compound & symmetry & functional & remark & top zone-centre optical mode [cm⁻¹] \\
\hline
Hf1 Ni7 & P-6m2 & MACE-MPA-0 (machine-learned potential) & without LO-TO splitting & 249 \\
Br2 H1 K1 & I4/mcm & GGA-PBEsol & without LO-TO splitting & 998 \\
Mn1 Pt12 Zn3 & Im-3m & GGA-PBEsol & without LO-TO splitting & 210 \\
Ir2NiCuAl4 & Amm2 & GGA-PBEsol & without LO-TO splitting & 385 \\